CuCd2GaSe4 (space group I-42m) (on the lattice of CuHg2GaSe4) was studied in HSE06 hybrid DFT, where its theoretical Eg equals 1.31 eV.